DFT results

## Sb₃N₅ (No. 15)
PET-MAD-S 1.6 (machine-learned potential) results
formation energy: 0.89 eV/atom

## ZrICl (No. 2)
rVV10 results
formation energy: -1.51 eV/atom

## KNa4I5 (Immm)
HSE06 results
formation energy: -1.51 eV/atom

## Ta3ReS6Se2 (Imm2)
optB88-vdW results
remark: doubtful: it includes the strain energy of another functional's geometry
formation energy: -1.06 eV/atom

## CrV3C2N2 (P-6m2)
LDA results
remark: doubtful: it includes the strain energy of another functional's geometry
formation energy: -0.72 eV/atom

## Y₂ScRu₉ (No. 166)
SevenNet-0 (machine-learned potential) results
formation energy: -0.15 eV/atom

## Ti₆InSn (No. 200)
PBEsol results
formation energy: -0.26 eV/atom

## CaCu4P2 (R-3m)
PBEsol results
formation energy: -0.45 eV/atom